- short-circuited TiN(111)/Al0.67Sc0.33N(0001)/TiN(111) capacitor with a wurtzite film and Ti-terminated electrodes, 8 cation planes thick, ordered alloy with zigzag chains of the rarer cation, rock-salt TiN strained to fit the film, abrupt single-domain model, with Ru in place of the metal of the electrode's first plane at its top interface, polarized toward the top interface: PBEsol on r²SCAN+rVV10 geometries (remark: the same calculation in HSE06 missed its lab check; the electrode is strained by up to 5.6%) Schottky barrier for electrons Φ_Bn (P away from the contact) 0.48 eV, electron SBH at the interface on the head side of the polarization vector 1.48 eV, φ_Bp at the interface where P points from the electrode into the film 2.38 eV, depth of the valence-band maximum below the electrode Fermi level (P toward the interface) 1.38 eV
- ruthenium oxide in P4_2/mnm, No. 136, He at an interstitial site, under 1 bar of He, if no compound forms: r²SCAN+rVV10 on rescaled r²SCAN geometries (remark: not checked against measurements; run without spin, though r2SCAN would give the crystal moments) log10 of the equilibrium concentration of dissolved He in atoms per host atom at 100 °C -35.7, log10 of the equilibrium concentration of dissolved He in atoms per host atom at 400 °C -22.6, log10 of the equilibrium concentration of dissolved He in atoms per host atom at 800 °C -16.6